Calculated properties

Q: What does rev-vdW-DF2 give for the band of the scissor of BH2 bonded to Ge and Si (one mode per cell) at the reacting site after the step BH3(g) + H* → BH2* + H2(g) (at a surface Ge atom next to Si) on (2×1) phase of H-covered Si(001) (2.4 nm² surface cell) (remark: not checked against measurements; the product may have lower forms)?
A: The integrated IR absorption intensity per cell, polarised along the surface normal is 7.9 km/mol.

Q: What does PBEsol give for the band of the symmetric Si-Cl stretch of Cl bonded to Si (mixed with the skeletal bend at Si bonded to C, two Cl and O; one mode per cell) at the reacting site after the step O-H* + Si(nPr)Cl3 → O-Si(nPr)Cl2* + HCl on (101)-oriented alpha-cristobalite SiO2 with 4.9 Q3 Si-OH surface sites per nm² (1.6 nm² surface cell) (remark: not checked against measurements; the product may have lower forms)?
A: The integrated IR absorption intensity per cell, polarised along the surface normal is 12 km/mol.